{"formula": "tetragonal (P42/nmc) Hf0.5Zr0.5O2 with Al on 6.25% of the cation sites and compensating vacancies on 1.56% of the O sites", "case": "clamped to the polar phase's (001) plane at +1% biaxial strain, in its own lowest orientation, one quasi-random Hf15Zr15Al2O63 cell", "xc": "r2SCAN+rVV10", "remark": "the tetragonal cell is distorted, and is tetragonal only on average", "mean Born effective charge of Al [e]": 3.27, "mean Born effective charge of Hf [e]": 5.10, "mean Born effective charge of Zr [e]": 5.26, "mean Born effective charge of O [e]": -2.57}
{"formula": "monoclinic (P21/c) ZrO2 with Al on 12.5% of the cation sites and compensating vacancies on 3.12% of the O sites, with the dopants filling adjacent cation planes in turn, normal to the polar phase's a axis", "case": "no external stress, supercell composition Zr28Al4O62", "xc": "r2SCAN+rVV10", "mean Born effective charge of Al [e]": 3.34, "mean Born effective charge of Zr [e]": 5.19, "mean Born effective charge of O [e]": -2.56}
{"formula": "wurtzite-structure AlN with 4.17% of its cation sites occupied by Nd", "case": "zero pressure, one Al46Nd2N48 SQS", "xc": "r2SCAN+rVV10", "mean Born effective charge of Al (perpendicular to c) [e]": 2.55, "mean Born effective charge of Al (along c) [e]": 2.70, "mean Born effective charge of Nd (perpendicular to c) [e]": 3.44, "mean Born effective charge of Nd (along c) [e]": 3.51, "mean Born effective charge of N (perpendicular to c) [e]": -2.59, "mean Born effective charge of N (along c) [e]": -2.73}
{"formula": "P21/c HfO2 with 6.25% of the cations replaced by Al and 6.25% by Ta", "case": "zero pressure, one Hf28Al2Ta2O64 SQS", "xc": "r2SCAN+rVV10", "mean Born effective charge of Al [e]": 3.48, "mean Born effective charge of Hf [e]": 5.13, "mean Born effective charge of Ta [e]": 6.21, "mean Born effective charge of O [e]": -2.55}
{"formula": "wurtzite-structure AlN with 25% of its cation sites occupied by Y", "case": "zero pressure, one Al36Y12N48 SQS", "xc": "r2SCAN+rVV10", "mean Born effective charge of Al (perpendicular to c) [e]": 2.60, "mean Born effective charge of Al (along c) [e]": 2.70, "mean Born effective charge of Y (perpendicular to c) [e]": 3.20, "mean Born effective charge of Y (along c) [e]": 3.39, "mean Born effective charge of N (perpendicular to c) [e]": -2.75, "mean Born effective charge of N (along c) [e]": -2.87}
{"formula": "In-doped wurtzite AlN with In on 8.33% of cation sites, filling adjacent (0001) planes one after another", "case": "no external stress, supercell composition Al44In4N48", "xc": "r2SCAN+rVV10", "mean Born effective charge of Al (perpendicular to c) [e]": 2.54, "mean Born effective charge of Al (along c) [e]": 2.71, "mean Born effective charge of In (perpendicular to c) [e]": 2.62, "mean Born effective charge of In (along c) [e]": 2.66, "mean Born effective charge of N (perpendicular to c) [e]": -2.55, "mean Born effective charge of N (along c) [e]": -2.70}
{"formula": "wurtzite Al0.75Sc0.25N:Ca (6.25% of cation sites) with compensating N vacancies (2.08% of N sites)", "case": "zero pressure, one Al33Sc12Ca3N47 SQS", "xc": "r2SCAN+rVV10", "mean Born effective charge of Al (perpendicular to c) [e]": 2.59, "mean Born effective charge of Al (along c) [e]": 2.71, "mean Born effective charge of Sc (perpendicular to c) [e]": 2.99, "mean Born effective charge of Sc (along c) [e]": 3.31, "mean Born effective charge of Ca (perpendicular to c) [e]": 2.27, "mean Born effective charge of Ca (along c) [e]": 2.29}
{"formula": "tetragonal (P42/nmc) ZrO2 with Al on 6.25% of the cation sites and compensating vacancies on 1.56% of the O sites", "case": "clamped to the polar phase's (111) plane at +1% biaxial strain, in its own lowest orientation, one quasi-random Zr30Al2O63 cell", "xc": "r2SCAN+rVV10", "mean Born effective charge of Al [e]": 3.21, "mean Born effective charge of Zr [e]": 5.36, "mean Born effective charge of O [e]": -2.65}